Calculated properties

An O atom (bonded to 2 Ga and 1 Zn; 3.85 Å from the defect) at an O vacancy holding one H (charge -1; as H on metal; the missing O was bonded to 1 In, 1 Ga and 1 Zn; nearest metals Zn at 1.8 Å, In at 2.4 Å, Ga at 2.8 Å, In at 2.9 Å and Zn at 3.0 Å) in low-density amorphous InGaZnO4 (5.53 g/cm³) was studied in DFT (r2SCAN) (remark: not checked against measurements; a learned potential made the glass; metals trap two of the electrons, and in HSE06 such forms are almost never as stable as charge +1; includes a lasting rearrangement of the glass; without the cell's charged background, about 0.2 eV higher per unit of positive charge; with the core hole its sign may differ), where its initial-state O 1s binding-energy shift (relative to its element's mean in the defect-free film) equals 0.18 eV and its initial-state O 1s binding-energy shift (relative to the same atom without the defect) equals -0.03 eV.

Within DFT (r2SCAN), an O atom (bonded to 3 In and 1 Zn; 3.46 Å from the defect) at an O vacancy holding one H (charge +1; as H on metal; the missing O was bonded to 1 In, 1 Ga and 2 Zn; nearest metals Zn at 2.0 Å, Zn at 2.0 Å, In at 2.5 Å, Ga at 2.9 Å and Ga at 3.2 Å) in non-crystalline In–Ga–Zn oxide with [In]:[Ga]:[Zn] = 3:1:2 (remark: not checked against measurements; a learned potential made the glass; without the cell's charged background, about 0.2 eV higher per unit of positive charge; with the core hole its sign may differ) is found to have an initial-state O 1s binding-energy shift (relative to its element's mean in the defect-free film) of 0.31 eV and an initial-state O 1s binding-energy shift (relative to the same atom without the defect) of 0.09 eV.

Within DFT (r2SCAN), an O atom (bonded to 3 In; 2.72 Å from the defect) at an O vacancy (charge +2; the missing O was bonded to 2 In and 1 Zn; nearest metals In at 2.3 Å, In at 2.4 Å, Zn at 2.8 Å, In at 2.8 Å and In at 3.1 Å) in non-crystalline In–Ga–Zn oxide with [In]:[Ga]:[Zn] = 2:1:2 (remark: not checked against measurements; a learned potential made the glass; without the cell's charged background, about 0.2 eV higher per unit of positive charge; with the core hole its sign may differ) is found to have an initial-state O 1s binding-energy shift (relative to its element's mean in the defect-free film) of 0.01 eV and an initial-state O 1s binding-energy shift (relative to the same atom without the defect) of 0.16 eV.

An O atom (bonded to 1 In and 2 Zn; to 1 In and 3 Zn without the defect; 3.92 Å from the defect) at an O vacancy (charge +2; the missing O was bonded to 2 In, 1 Ga and 1 Zn; nearest metals In at 1.9 Å, Zn at 2.0 Å, Ga at 2.4 Å, In at 2.6 Å and Zn at 3.2 Å) in non-crystalline In–Ga–Zn oxide with [In]:[Ga]:[Zn] = 1:1:4 was studied in DFT (r2SCAN) (remark: not checked against measurements; a learned potential made the glass; without the cell's charged background, about 0.2 eV higher per unit of positive charge; with the core hole its sign may differ), where its initial-state O 1s binding-energy shift (relative to its element's mean in the defect-free film) equals -0.44 eV and its initial-state O 1s binding-energy shift (relative to the same atom without the defect) equals -0.23 eV.

Within DFT (r2SCAN), an O atom (bonded to 1 In, 1 Ga and 2 Zn; 2.42 Å from the defect) at an O vacancy (charge +2; the missing O was bonded to 2 In and 2 Zn; nearest metals Zn at 2.3 Å, In at 2.4 Å, Zn at 2.5 Å, In at 2.6 Å and Zn at 3.0 Å) in non-crystalline In–Ga–Zn oxide with [In]:[Ga]:[Zn] = 5:1:6 (remark: not checked against measurements; a learned potential made the glass; without the cell's charged background, about 0.2 eV higher per unit of positive charge; with the core hole its sign may differ) is found to have an initial-state O 1s binding-energy shift (relative to its element's mean in the defect-free film) of 0.43 eV and an initial-state O 1s binding-energy shift (relative to the same atom without the defect) of 0.43 eV.

Within DFT (r2SCAN), an O atom (bonded to 3 Ga; 2.64 Å from the defect) at an O vacancy (charge +2; the missing O was bonded to 1 In and 2 Ga; nearest metals Ga at 1.8 Å, In at 2.3 Å, Ga at 2.7 Å, Ga at 2.8 Å and In at 3.2 Å) in amorphous indium gallium oxide with an atomic In:Ga ratio of 1:1 (remark: not checked against measurements; a learned potential made the glass; includes a lasting rearrangement of the glass; without the cell's charged background, about 0.2 eV higher per unit of positive charge; with the core hole its sign may differ) is found to have an initial-state O 1s binding-energy shift (relative to its element's mean in the defect-free film) of -0.10 eV and an initial-state O 1s binding-energy shift (relative to the same atom without the defect) of 0.06 eV.

Within DFT (r2SCAN), an O atom (bonded to 1 In and 3 Zn; 3.40 Å from the defect) at interstitial H (charge -1; as a hydroxyl; nearest metals Zn at 2.4 Å, Zn at 2.5 Å, In at 2.7 Å, Zn at 2.8 Å and Zn at 3.3 Å) in non-crystalline In–Ga–Zn oxide with [In]:[Ga]:[Zn] = 1:1:2 (remark: not checked against measurements; a learned potential made the glass; metals trap two of the electrons, and in HSE06 such forms are almost never as stable as charge +1; includes a lasting rearrangement of the glass; without the cell's charged background, about 0.2 eV higher per unit of positive charge; with the core hole its sign may differ) is found to have an initial-state O 1s binding-energy shift (relative to its element's mean in the defect-free film) of 0.17 eV and an initial-state O 1s binding-energy shift (relative to the same atom without the defect) of 0.29 eV.

Within DFT (r2SCAN), an O atom (bonded to 3 In and 1 Ga; 2.82 Å from the defect) at an O vacancy holding two H (charge 0; as two H on metals; the missing O was bonded to 3 In and 1 Zn; nearest metals Zn at 2.1 Å, In at 2.2 Å, In at 2.3 Å, In at 2.5 Å and Zn at 3.1 Å) in non-crystalline In–Ga–Zn oxide with [In]:[Ga]:[Zn] = 4:2:3 (remark: not checked against measurements; a learned potential made the glass; with the core hole its sign may differ) is found to have an initial-state O 1s binding-energy shift (relative to its element's mean in the defect-free film) of 0.32 eV and an initial-state O 1s binding-energy shift (relative to the same atom without the defect) of 0.20 eV.